{"compound": "spinel cadmium aluminum oxide", "method": "TM", "average volume per atom [Å³ per atom]": 10.6}
{"compound": "ordered ZnS0.25Se0.25Te0.5", "space_group": "P-4m2", "method": "r2SCANh", "calculated band gap [eV]": 1.98}
{"compound": "CaCu2S2", "space_group": "P-3m1", "system": "(11-20) surface, 15.4 Å film", "method": "DFT (PBEsol)", "valence band maximum below the vacuum level [eV]": 3.98}
{"compound": "CdMg2Se2Te(100) surface", "space_group": "Cmc2_1", "system": "19.6 Å thin film", "method": "HSE06 hybrid DFT", "γ_surf [J m⁻²]": 0.42}
{"compound": "Zn2Ag5Ba(010) surface", "space_group": "Immm", "system": "11.4 Å thin film", "method": "DFT (PBEsol)", "workfunction [eV]": 3.70}
{"compound": "In8Te4Se3S", "space_group": "P3m1", "system": "Sb substituting for Te (site 1 of 4), 1 in 12", "method": "r2SCAN+D3(BJ)", "remark": "doubtful", "net spin magnetisation per cell [μB]": 0.333, "maximum spin magnetic moment on a single atom [μB]": 0.047}
{"compound": "ordered Cs0.25Rb0.75CO", "space_group": "Amm2", "method": "r2SCAN meta-GGA", "heat of formation [eV atom⁻¹]": -0.96}
{"compound": "Ni3Sb", "space_group": "Pm-3n", "system": "neutral V_Ni, 32-atom host supercell", "method": "r2SCAN meta-GGA", "mean outward displacement of first-shell atoms from the defect site [Å]": -0.017, "largest host-atom relaxation distance [Å]": 0.123}
{"compound": "NaLi2LaP2", "space_group": "P-3m1", "system": "(11-20) surface, 6.4 Å film", "method": "HSE06 hybrid DFT", "calculated band gap [eV]": 1.40}
{"compound": "CoCu2", "space_group": "Fm-3m", "system": "(111) surface, 12.5 Å film", "method": "DFT (PBEsol)", "nearest-neighbor distance averaged over all atoms [Å]": 2.324, "distance between the top and bottom atomic planes of the slab [Å]": 10.46, "shortest interatomic distance d_min [Å]": 2.269}
{"compound": "PdTi5", "space_group": "P2/m", "method": "HSE06 hybrid DFT", "electronic density of states near the Fermi level (within about 0.4 eV) [states/eV per atom]": 0.852}
{"compound": "MoPt3Pd3", "system": "(0001) film, about 9 Å thick (on the ordered crystal's own axes), with Ni for the outermost Pd", "method": "DFT (PBEsol)", "nearest-neighbor distance averaged over all atoms [Å]": 2.609, "out-of-plane distance between the outermost atoms [Å]": 6.681, "d_NN between a substituted site and the rest of the film [Å]": 2.569}
{"compound": "NiPd4Fe3", "space_group": "I4/mmm", "method": "PBEsol+DMFT", "largest paramagnetic-state d-shell local moment at long times [μB]": 2.823, "instantaneous d-shell moment (maximum over sites) [μB]": 2.955}
{"compound": "InTl4I5(010) surface", "space_group": "Immm", "system": "6.9 Å thin film", "method": "HSE06 hybrid DFT", "nearest-neighbor distance averaged over all atoms [Å]": 3.285, "distance between the top and bottom atomic planes of the slab [Å]": 3.438, "shortest interatomic distance d_min [Å]": 3.227}
{"compound": "Y4PtAl3", "space_group": "Pmm2", "system": "neutral Al vacancy (site 2 of 3), 32-atom cell, from the pure elements", "method": "r2SCAN meta-GGA", "ΔE_f [eV]": 1.94}
{"compound": "Mg6SiCTe2", "space_group": "Fm-3m", "method": "DFT (PBEsol)", "compression modulus [GPa]": 57}